First-principles data

When a neutral Fe-on-La antisite in NaLa2FeO6 [R-3] (30-atom cell) is calculated with GGA-PBEsol, the net spin magnetization integrated over the cell is 14 μ_B and the largest atomic spin magnetic moment is 3.760 μ_B.

When a neutral La vacancy in LaLuO3 [R-3] (30-atom cell) is calculated with r²SCAN, the net spin magnetization integrated over the cell is 3 μ_B and the largest atomic spin magnetic moment is 0.415 μ_B.